Compound & Space group & Method & Result \\
\hline
Ba$_2$InO$_6$Os & #225 & r²SCAN & calculated density 8.03 g/cm^3; cohesive energy (E$_{coh}$) 5.37 eV/atom \\
CoMn$_2$Sn & #25 & GGA-PBE & volume per atom 14.2 A^3/atom \\